At the transition-state theory with Eckart tunneling on PW6B95-D3(BJ)//ωB97X-D3(BJ) level, the exchange reaction ReF6(g) + AlI3(g) → ReF5I(g) + AlFI2(g) (remark: not checked against measurements; overstated, as the saddle lies below the reactants; strong spin-orbit coupling is left out) shows a log10(k∞/cm³ molecule⁻¹ s⁻¹) at 100 °C of -15.5, a log10(k∞/cm³ molecule⁻¹ s⁻¹) at 200 °C of -15.5, a log10(k∞/cm³ molecule⁻¹ s⁻¹) at 300 °C of -15.5 and a log10(k∞/cm³ molecule⁻¹ s⁻¹) at 400 °C of -15.4.

At the PBEsol ΔSCF on r2SCAN geometries level, Cl on Te's site next to P on Te's site in zinc-blende CdTe (F-43m) (charge 0, atom: Cl with 3 Cd at 2.77 to 2.81 Å, part of the defect) (remark: such values missed their lab check, which had only other elements) shows a Cl 2p core-level shift with respect to Cl_Te in the +1 charge state of -0.24 eV.

According to r2SCAN, an O atom (bonded to 3 In and 1 Ga; 2.37 Å from the defect) at an O vacancy holding one H (charge -1; as H on metal; the missing O was bonded to 2 In and 1 Ga; nearest metals Ga at 1.6 Å, In at 1.6 Å, In at 2.8 Å, Ga at 3.2 Å and Zn at 3.5 Å) in amorphous InGaZnO_x (In/Ga/Zn molar ratio 2/1/2) (remark: such values missed their lab check; a learned potential made the glass; it may ionize in a larger cell; metals trap two of the electrons, and in HSE06 such forms are almost never as stable as charge +1) has an oxygen-17 quadrupolar coupling C_Q of -1.21 MHz and an asymmetry parameter of the nuclear quadrupole interaction of 0.45.

According to r2SCAN ΔSCF, a tellurium atom occupying an oxygen lattice site in beta-gallium(III) oxide (C2/m, monoclinic) (charge +2, on the O site with 3 Ga at 1.84 to 1.94 Å, atom: Ga with 5 O at 1.91 to 2.15 Å and 1 Te at 2.53 Å, 2.5 Å from the defect) (remark: such values missed their lab check, which had only other elements) has a Ga 2p binding energy shift with respect to the corresponding site in the pristine bulk of 0.52 eV, a Ga 2p binding energy minus its site-averaged value in the defect-free lattice of 0.47 eV, an initial-state component of the gallium 2p XPS chemical shift, referenced to the same crystallographic site in the defect-free host of 0.87 eV and a final-state relaxation contribution to the Ga 2p BE shift from the perfect-lattice value at the same site of -0.35 eV.

At the DD-RSH-CAM level, an yttrium atom occupying a magnesium lattice site in cubic Mg3CdTe4 (P-43m, cubic) (ordered phase of the alloy) (remark: the carriers may be the host's own; this method missed its lab check) shows a maximum stable charge state, q_max of 1 e.

According to rev-vdW-DF2, the elementary step H2* + Br* → HBr* + H* on Mo5Si3(110) with Si termination (remark: not checked against measurements) has a ΔE_rxn (species adsorbed separately) of 1.01 eV.

At the r2SCAN ΔSCF level, an O atom (neighbours Zn at 1.97 Å (which has 4 O), Zn at 2.01 Å (4 O), In at 2.15 Å (6 O), Zn at 2.20 Å (4 O); 3.18 Å from the defect) at an O vacancy (charge 0; the missing O was bonded to 2 In and 2 Zn; nearest metals In at 1.7 Å, Zn at 2.1 Å, Zn at 2.4 Å, In at 2.6 Å and Zn at 3.2 Å) in amorphous ternary oxide containing indium and zinc in a mole ratio of 1 to 2 (remark: not checked against measurements; a learned potential made the glass; it may ionize in a larger cell) shows an O 1s core-level binding energy shift relative to the O average in the defect-free film of -0.06 eV.

According to r2SCAN+rVV10, the reaction Ga(C2H5)3(g) → Ga(C2H5)2* + C2H5* (dissociative adsorption; Ga(C2H5)2 goes to the Si rest atom and C2H5 to the Si adatom) at an adatom and the nearest rest atom (bare Si and bare Si) on clean Si(111)-2×2 with adatoms (1.54 nm² cell) has a d(Ga-Si) of the new bond, product of 2.41 Å and a d(C-Si) of the new bond, product of 1.89 Å.

According to r2SCAN+rVV10, a gain peak (mostly the O-H stretch of weakly hydrogen-bonded OH bonded to Si) in the infrared difference spectrum (after less before, reacting groups only, field normal to the surface, 20 cm-1 line width) of the step O-HfCl3* + H2Se → O-HfCl2(SeH)* + HCl (earlier: HfCl4 binds at O-H and loses Cl as HCl) on α-cristobalite SiO2(101) with a single-silanol density of 4.9 nm⁻² (A_cell = 1.6 nm²) (remark: not checked against measurements; the product may have lower forms) has an IR intensity increase ΔI per cell, as one line of the same peak height of 220 km/mol.

According to r2SCAN with semicore states, a Zn atom (bonded to 4 O at 1.96 to 2.03 Å) in amorphous In-Zn oxide (In:Zn = 1:5) (defect-free, quenched sample 3) (remark: such values missed their lab check; a learned potential made the glass) has a QCC C_Q for Zn-67 of 11.5 MHz.

According to PBEsol ΔSCF on r2SCAN+rVV10 geometries, a surface O atom (bonded to 2 Hf, and to Ga of the adsorbate; 0.7 Å below the adsorbate-free surface's top heavy atom) beside the adsorbed product of the step O-H* + GaEt3 → O-GaEt2* + C2H6 on hydroxylated m-HfO2(-111) with terminal and bridging OH coverages of 2.3 and 2.3 nm⁻² (surface coverage 0.76 nm⁻²) (remark: its lab check passed, but had no case like this; the product may have lower forms) has a BE(O 1s) relative to E_vac of the surface prior to adsorption (single-line experimental calibration) of 535.14 eV and an O 1s CLS relative to the substrate component of -0.20 eV.

At the rev-vdW-DF2 level, the band of the O-H stretch of weakly hydrogen-bonded OH bonded to two Al (the lower in wavenumber of 2 such; one mode per cell) at the reacting site after the step O-SiMe3* + Al2Me6 → O-Al2Me5* + SiMe4 (earlier: SiMe3(NMe2) binds at O-H and loses NMe2 as HNMe2) on hydroxylated α-Al2O3(0001) (15.3 bridging OH/nm²) (A_cell = 1.4 nm²) (remark: such values missed their lab check in r2SCAN+rVV10; the product may have lower forms) shows a ν̃_harm of 3662 1/cm.

At the rev-vdW-DF2 level, an ordered monolayer of the carboxylic acid C13H23F3O2 (R-COOH → RCOO* + ½ H2, R = 12,12,12-trifluorododecyl) on clean platinum (111) surface (3.75 molecules/nm², 1 per cell) (remark: this kind of calculation missed its lab check; such tilts were far too large) shows an off-normal tilt of the molecular chains of 47 °.

At the harmonic transition-state theory on rev-vdW-DF2 level, the reaction Ir(EtCp)(CO)2* → Ir(CO)2* + (EtCp)* on Ir(111) precovered with 5.6 CO per nm² (lateral cell area: 1.61 nm²) (remark: this method missed its lab check on clean surfaces' barriers; may be too fast, as any rise to the separated fragments isn't counted) shows a log10 of the forward rate constant in s⁻¹ at 200 °C of 11.4, a log10 of the forward rate constant in s⁻¹ at 300 °C of 11.7 and a log10 of the forward rate constant in s⁻¹ at 400 °C of 12.0.

According to r2SCAN, an isolated 0.57 nm thick (001) slab of tetragonal tantalum phosphide (TaP) (I41md, tetragonal) (4-atomic-layer slab, asymmetric termination, ordered N adsorption on the Ta-terminated top side at a coverage of 9 × 10¹⁴ atoms/cm²) (remark: this method missed its lab check on elements' work functions) has a work function Φ averaged over both faces of 6.24 eV.

At the r2SCAN level, zinc blende BeO (stress-free) (remark: not checked against measurements) shows a total energy relative to the wurtzite structure of 14.2 meV per formula unit.